DFT results

Ti at the (11-22)[1-100] symmetric tilt grain boundary in hcp Ru, substituting for Ru, 4.23 solute atoms per nm²
functional: LAK + Landauer transport
remark: the same calculation in r2SCAN missed its lab check on pure metals' clean boundaries; may not be converged
solute-induced increase in specific grain boundary resistance: 0.213 fΩ m²
specific resistance: 0.606 fΩ m²
average electron reflection coefficient: 50.6 %
areal Landauer conductance: 0.8339 ×10¹⁵ S/m²

diamond (C), Rh_{C} center, in its lowest form at each charge
functional: HSE06
E_f(strained) − E_f(unstrained) for q = +1 at EF = E_VBM, hydrostatic ΔV/V0 = -1.5%: 510 meV
E_f(strained) − E_f(unstrained) for q = +1 at EF = E_VBM, hydrostatic ΔV/V0 = +1.5%: -495 meV
change in defect formation energy at -2% biaxial strain in the (001) plane, most favorable orientation, charge state +1, Fermi level at the VBM: 1354 meV
change in defect formation energy at +2% biaxial strain in the (001) plane, most favorable orientation, charge state +1, Fermi level at the VBM: -894 meV
E_form(ε = -1%) − E_form(ε = 0), uniaxial σ ∥ [110], q = +1, EF = EV, lowest-energy orientation: 346 meV
E_form(ε = +1%) − E_form(ε = 0), uniaxial σ ∥ [110], q = +1, EF = EV, lowest-energy orientation: -227 meV

gas-phase reaction Sn(hfac)2 + H2O → Sn(OH)(hfac) + Hhfac, hfac: hexafluoroacetylacetonato
functional: PBE0-D3(BJ)
absolute value of the TS imaginary frequency: 298 cm^-1
breaking O-H bond length in the transition state: 1.326 angstrom
breaking Sn-O bond length in the transition state: 2.805 angstrom
TS O-H bond distance (bond being made): 1.099 angstrom
TS Sn-O bond distance (bond being made): 2.108 angstrom

an extra Mo atom in amorphous silicon oxycarbide with 9% C and no H, charge +1, Fermi level at mid-gap, mean over cells' lowest sites
functional: r2SCAN
remark: not checked against measurements; the glass is a bond-switching model
solution energy with respect to elemental bulk Mo: 3.91 eV
E_sol (ref. free Mo atom): -1.71 eV

α-quartz SiO₂ in P3₂21, trigonal, Mg_{Si}–Hᵢ pair, net spin 1 μB at charge 0 and 0 μB at charge -1
functional: HISS
remark: this method missed its lab check
(0/−1) defect level above the top of the valence band: 2.52 eV
(0/−1) defect level below the bottom of the conduction band: 6.46 eV

interstitial-type O defect near the boundary of non-crystalline Al₂O₃ on non-crystalline InGaZn₄O₇, 0.3 Å into the amorphous Al2O3 from interface 2, bonded to 1 Al + 1 O at charge 0, bonded to 2 Al + 1 Ga at charge -2
functional: HSE06
remark: one site in one model
net spin magnetic moment in charge state 0: 0.00 μB
nearest-neighbour distance of the O atom (O–O), q = 0: 1.459 angstrom
IAO charge on the oxygen atom (q = 0): -0.51 e

F₂ on the bare iridium (111) surface, coverage 0.98 per nm², reacted: split into 2 × F (on Ir), 1 F-F bond opened
functional: RPBE
shortest interfacial F-Ir bond, adsorbate F to substrate Ir: 1.96 angstrom

o-Hf₀.₅Zr₀.₅O₂ (Pca2₁, polar) with 1.56% of O sites vacant and uncompensated, (001) film at -2% biaxial strain, one quasi-random Hf16Zr16O63 cell, uniform polarization reversal with oxygen crossing the cation planes, through Pbcm
functional: HSE06 on r2SCAN+rVV10 geometries
remark: not checked against measurements
barrier height for polarization switching: 149.1 meV per formula unit

amorphous In-Ga-Zn oxide (In:Ga:Zn = 10:1:1), O atom (neighbours Zn at 2.02 Å (which has 5 O), In at 2.12 Å (5 O), In at 2.19 Å (6 O), In at 2.23 Å (6 O); 2.54 Å from the defect) at an O vacancy (charge 0; the missing O was bonded to 4 In; nearest metals In at 1.7 Å, In at 2.3 Å, In at 2.6 Å, In at 2.7 Å and Ga at 3.4 Å)
functional: r2SCAN with half a core hole
remark: such values missed their lab check; a learned potential made the glass; it may ionize in a larger cell
O K-edge XAS onset shift vs. the same atom in the defect-free structure: -0.48 eV
O K-edge XAS spectral centroid relative to that of the same atom in the absence of the defect: -0.41 eV

1.5×10²¹ cm⁻³ B-doped Si₃Ge (P-4m2 host, Si-site dopant fraction 4.17%), ordered alloy, periodic array of neutral dopants, site beside 4 Si, at the undoped r2SCAN lattice, site symmetry -42m, no spin-orbit coupling
functional: HSE06 on r2SCAN geometries
remark: not checked against measurements; another form is close in energy, and other methods may prefer it
εv − εF for the undoped host with a jellium background at matched hole concentration: 0.434 eV

Zr2InC MAX phase in P63/mmc, r2SCAN structure
functional: HSE06
G/A (ballistic) across (0001): 0.134 ×10¹⁵ S/m²
G/A (ballistic) across (101̄0): 0.417 ×10¹⁵ S/m²
G/A (ballistic) across (112̄0): 0.395 ×10¹⁵ S/m²
G/A (ballistic) across (101̄1): 0.412 ×10¹⁵ S/m²

monoclinic HfO₂ in P2₁/c, monoclinic, S_{O} center, on the 4e site with 3 Hf + 1 O neighbours at a mean 2.19 Å
functional: HSE06
remark: a charge may not be stable; the host's gap may be too narrow
(0/−2) defect level above the top of the valence band: 5.64 eV
(0/−2) defect level below the bottom of the conduction band: 0.04 eV

gas-phase reaction vtms → Si(CH2)(CH3)(CHCH2) + CH4, vtms: vinyltrimethylsilane, SiC5H12
functional: RPBE//PBE0-D3(BJ)
remark: not checked against measurements
molar reaction enthalpy at 298 K: 164.6 kJ/mol

one Re atom on free-standing pristine monolayer 1H-MoS2, where it lands, in a periodic sheet of 81 atoms
functional: HSE06+rVV10 on r2SCAN+rVV10 geometries
highest occupied molecular orbital (HOMO) energy with respect to the vacuum on the atom's side of the sheet: -5.43 eV
ε_LUMO relative to E_vac on the atom's side: -4.28 eV

reaction [Ti(OH)₄(H₂O)₂] + C₆H₆O₂ ⇌ [Ti(C₆H₄O₂)(OH)₂(H₂O)₂] + 2 H₂O in aqueous solution, ligand, in any protonation state: catecholate
functional: ωB97M-V/SMD//B3LYP-D4 with 12 explicit outer waters plus a DLPNO-CCSD(T) correction found without them
remark: not checked against measurements, and ωB97M-V/SMD's mean absolute error on binding constants is 1.8 log units
common logarithm of the reaction equilibrium constant at 25 °C: 8.9

Al₃Zr in I4/mmm, tetragonal, Al randomly substituted for Zr, D023 structure, 5.8 per 100 lattice sites, or 23% of the Zr sites
functional: r2SCAN on PBEsol geometries
Fermi-level DOS per atom: 0.33 states/(eV atom)